Simulation summary

cubic Al3Sc (Pm-3m, no. 221), freestanding 1.02-nm-thick (100)-oriented thin film, 5 atomic layers thick, Al-terminated top and bottom, top side covered with 6 ordered Cl adatoms per nm² by DFT (r2SCAN) (remark: not checked against measurements) => adsorption energy per Cl atom relative to ½ Cl2 (negative = bound, no ZPE) -2.43 eV
clean Cu(111) surface, reaction [C6H13S]* + HfCl4 → Cl* + [C6H13S]HfCl3 at a full inhibitor layer of hexanethiol (bound by HexSH → C6H13S* + ½ H2; 6.1 per nm²), less one molecule per cell,, surface cell area 1.48 nm², p = 10 Pa by transition-state theory on rev-vdW-DF2//r²SCAN+rVV10 (remark: not checked against measurements; from a constrained structure, not a true saddle; the products lie above the transition state; the top may be a constrained point on the way into the layer; with estimated vibrations) => Arrhenius activation energy of the reaction from the adsorbed state at 250 °C 1.31 eV, base-10 logarithm of the unimolecular rate constant from the adsorbed state in s⁻¹ at 250 °C -0.6, log10 of the reactive sticking probability at 250 °C -14.0
amorphous oxide with a metal composition of In:Ga:Zn = 1:3:6, Zn atom (bonded to 4 O; 3.86 Å from the defect) at an O vacancy holding one H (charge -1; as H on metal; the missing O was bonded to 2 Ga and 1 Zn; nearest metals Ga at 1.8 Å, Zn at 2.0 Å, Ga at 2.4 Å, Zn at 2.5 Å and Zn at 3.1 Å) by DFT (r2SCAN) (remark: not checked against measurements; a learned potential made the glass; it may ionize in a larger cell; metals trap two of the electrons, and in HSE06 such forms are almost never as stable as charge +1; without the cell's charged background, about 0.2 eV higher per unit of positive charge; with the core hole its sign may differ) => initial-state chemical shift of the Zn 1s binding energy from its mean in the defect-free film 0.10 eV, initial-state Zn 1s core-level binding energy shift relative to the same atom in the defect-free structure 0.07 eV
W(110) clean surface, reaction EtSH → SEt* + H* (dissociative adsorption), 1.13 nm² slab cell by r²SCAN+rVV10 => TS bond length of the H–S bond that is cleaved 1.43 angstrom, lower bound on the TS imaginary frequency 100 1/cm
a shorted capacitor of tetragonal (P4mm) KNbO3 (001) between Al(001) electrodes, 16 cation planes thick, ending in NbO2 below and KO above, fcc Al strained to fit the film, abrupt single-domain model, polarized away from the top interface, at the interface that the polarization points away from by r²SCAN+rVV10 (remark: not checked against measurements; an electrode reconstructed) => d_int (last cation plane of the film to first plane of the electrode) 2.60 angstrom, buckling of the first electrode layer 1.07 angstrom, net charge of the nearer electrode half by Bader partitioning, normalised to interface area 4.22 e/nm², ⟨q_Bader⟩ of the film's outermost O atoms -1.51 e, max. height of film O above the film's terminating cation layer 0.32 angstrom
3C-SiC (F-43m, no. 216), Ni on the Si site (NiSi), total spin moment of 2 μB in the 0 charge state and 3 μB in the -1 charge state by HISS + one-dimensional multiphonon theory with HSE06 coupling (remark: from an extrapolated curve; other routes probably dominate; such values missed their lab check badly, and real capture can be far faster) => direct NMP hole capture cross section, 300 K, charge state -1 4.5e-17 cm²
anatase TiO2 (I41/amd), Al on Ti's site, charge 0, spin 1/2, about Cs symmetry, nucleus: O with 2 Ti at 1.88 to 2.00 Å and 1 Al at 1.89 Å, 2.65 Å from the atom with the most spin, mean of 2 alike by DD-PBE0 on HSE06 geometries (remark: a lower, rearranged state exists) => isotropic ¹⁷O HFCC -8.26 MHz, ¹⁷O axial hyperfine parameter b with A∥ = a + 2b -7.24 MHz, eQV_zz/h at the ¹⁷O nucleus -1.16 MHz, atomic spin population (Voronoi partitioning) 0.042 electrons
otherwise clean GaN(10-10) surface, reaction H2(g) + CH3* → H* + CH4(g) (exchange with a surface group; the molecule's H atom bonds to the surface group's C atom, and the rest of the molecule stays on the surface) at a surface Ga atom, with an H-terminated N neighbour, 1.32 nm² supercell by r²SCAN+rVV10 (remark: not checked against measurements) => ΔE‡ (from the adsorbed state) 1.09 eV, transition state energy with respect to the isolated reactants 0.93 eV, reverse activation energy from the adsorbed products 0.89 eV, energetic span δE, max(E_j − E_i) with state j after state i, desorption included 1.09 eV
perovskite SrTiO3 with 4 Ca for Sr in 8 formula units, one quasi-random cell, (001) film clamped to the lattice of SrRuO3, space group Pm, pseudocubic axes a ≤ b by PBEsol on r²SCAN+rVV10 geometries (remark: this method missed its lab check; for one orientation of the dopants) => ion-clamped dielectric constant in the a direction 5.51, b-axis optical permittivity 5.88, electronic (ion-clamped) permittivity along c 6.04
zinc-blende InP (F-43m), interstitial Al, charge +3, no free-carrier scattering, 1e20 defects/cm³, 300 K, relaxation-time approximation by PBEsol (partly with r²SCAN force constants) + T-matrix and Boltzmann transport (remark: the same calculation in r2SCAN missed its lab check on dopants that give free carriers; the defect's scattering is probably a little low) => cut-off frequency below which phonon modes account for 50% of the lattice heat conduction 0.90 THz, phonon mean free path at 50% cumulative thermal conductivity 670 nm
pair of neutral Pd and I atoms in vacuum, lowest-lying state found, classical elastic scattering, repulsive part of the interaction, vs. relative kinetic energy by scalar-relativistic r²SCAN (remark: not checked against measurements) => transport cross section at 100 eV 5.33 Å², transport cross section at 300 eV 3.53 Å², transport cross section at 1000 eV 2.00 Å², transport cross section at 3000 eV 1.09 Å²
Ni_4 on low-temperature (α) cristobalite SiO2(101), 4.9 F·nm⁻², lowest-energy geometry found, no chemical reaction with the support by rev-vdW-DF2 (remark: the same calculation in r2SCAN+rVV10 missed its lab check; the program warned about an electronic state) => E_b = (E_slab + n E_atom − E_cluster/slab)/n 2.46 eV
InCl3 adsorbed on bare amorphous InGaZnO4, coverage 0.86 per nm², intact by r²SCAN+rVV10 (remark: not checked against measurements; one small patch, and a learned potential made the glass; counts from the monomer, though the vapour can be largely dimers) => adsorption energy E_ads (negative = exothermic) -3.55 eV
oxidative addition MoBr4(g) + Si2H6(g) → Mo(SiH3)2Br4(g) by PBE0-D3(BJ) on a saddle from the learned potential OrbMol-v2 (remark: not checked against measurements; DFT didn't confirm this saddle) => TS electronic energy relative to the isolated reactants (singlet surface, step 2 of 2) 89.0 kJ mol⁻¹
gaseous SiF3(NH2), name: aminotrifluorosilane by ωB97M-V//ωB97X-D3(BJ) => N 2p contribution to the hole orbital after ionisation without geometry relaxation 89 %, F 2p contribution to the hole orbital after ionisation without geometry relaxation 6 %, √⟨r²⟩ of the orbital emptied upon vertical ionization 1.2 angstrom
tetragonal (P42/nmc) HfO2 with Gd on 6.25% of the cation sites and compensating vacancies on 1.56% of the O sites, clamped to the polar phase's (111) plane at -3% biaxial strain, in its own lowest orientation, one quasi-random Hf30Gd2O63 cell by r²SCAN+rVV10 (remark: the tetragonal cell is distorted, and is tetragonal only on average) => effective coordination number around Gd 7.4, mean bond distance of Gd to its bonded neighbours 2.335 angstrom, effective coordination number around Hf 6.3, mean bond distance of Hf to its bonded neighbours 2.118 angstrom, effective coordination number around O 3.3, mean bond distance of O to its bonded neighbours 2.128 angstrom
a-Si2N2O, reaction Si-N + HF → Si-F + H-N of one molecule with one Si-N bond, at one 1.76 Å bond picked for a low product, with the attacked Si bonded to 2 O and 2 N, and the leaving N to 3 Si at angles of 116° and 130° to the bond, in the product by r²SCAN+rVV10 (remark: a learned potential made the glass; the molecule splits at another bond first; the attacked bond doesn't fully break) => net Bader charge of the silicon atom under attack 3.24 e, partial charge (Bader) on the leaving N -1.98 e, Bader charge q of the F from the incoming molecule -0.87 e, QTAIM charge of the transferred H atom 0.45 e
ABC-type thermal ALD of Ru on Ru(0001) (A = [RuCl2(CO)3]2, B = NH3, C = H2), doses: 10 Pa for 2 s then 100 Pa for 10 s then 100 Pa for 10 s, with 5 s purges by a mean-field microkinetic model on optB88-vdW//rev-vdW-DF2 (worse than guessing on published processes) (remark: this model missed its lab check; the model has no sink for the precursor's carbon, so any that stays limits growth; no growth of Ru; that may be false, as this functional puts deposition too far uphill; not yet steady) => net Ru GPC at 100 °C 0.049 atoms/nm²
a-GaZnO (Ga:Zn = 5:1), O atom (bonded to 3 Ga; 3.84 Å from the defect) at an O vacancy (charge 0; the missing O was bonded to 2 Ga and 2 Zn; nearest metals Ga at 1.5 Å, Ga at 1.7 Å, Zn at 2.5 Å, Zn at 2.6 Å and Ga at 3.3 Å) by LAK on r²SCAN geometries (remark: such values missed their lab check; a learned potential made the glass) => C_Q (e²qQ/h) of ¹⁷O -5.37 MHz
amorphous In-Ga-Zn oxide (In:Ga:Zn = 1:3:2), O atom (bonded to 2 Ga at 1.80 to 1.82 Å), defect-free, quenched sample 7 by HSE06 on r²SCAN geometries (remark: such values missed their lab check; a learned potential made the glass) => C_Q (e²qQ/h) of ¹⁷O 6.10 MHz
Sc-doped wurtzite GaN with Sc on 50% of cation sites, no applied stress, one quasirandom Ga24Sc24N48 supercell, single-domain homogeneous reversal by way of the h-BN-type structure by DFT (r2SCAN) => c-axis spontaneous polarization, half the polarization change on switching 103.0 μC/cm2
Si-N cleavage reaction in silicon nitride wet etching by aqueous OH⁻ (model cluster Si(NH2)3-NHSi(OH)3), 3 additional explicit water molecules, 1 M etchant, associative mechanism by LC-ωPBE-D3(BJ)/SMD//B3LYP-D4 (remark: this method missed its lab check; ωB97M-V's Si-N barriers are far below those from measured etch rates) => effective activation Gibbs energy at 25 °C (maximum rise above the lowest preceding minimum, reactants included) 51.6 kJ mol⁻¹, per-bond log10 TST rate (rate in s⁻¹) for 1 M etchant at T = 25 °C 3.8
an O vacancy near the interface of orthorhombic Hf0.5Zr0.5O2(100) on amorphous SiO2, 3.0 Å into the orthorhombic Hf0.5Zr0.5O2 from interface 2, at a site bonded to 2 Hf + 1 Zr by hybrid DFT (HSE06) (remark: one site in one model) => spin-only total magnetic moment of the supercell, charge state +2 0.00 μB, smallest Hf-Zr spacing across the vacancy for defect charge +2 4.06 angstrom
orthorhombic LaNi2Al3 (Cmcm, no. 63), r²SCAN geometry, cell setting with c < b < a by r²SCAN + Boltzmann transport with a constant mean free path (remark: this method missed its lab check; the mean Hall coefficient's sign depends on the scattering that is assumed; the bands' parts of the mean Hall coefficient nearly cancel, so unequal scattering could change even its sign) => 295 K ordinary Hall coeff. (low field, B along a, − for electrons, + for holes) 3.23 ×10⁻¹⁰ m³/C, low-field ordinary Hall constant at 295 K for a field applied along the b direction (positive if hole-like) 2.20 ×10⁻¹⁰ m³/C, low-field ordinary Hall coefficient R_H at 295 K for B ∥ c -6.78 ×10⁻¹⁰ m³/C, direction-averaged initial slope dρ_H/dB of the ordinary Hall resistivity at 295 K (negative if electron-like) -0.449 ×10⁻¹⁰ m³/C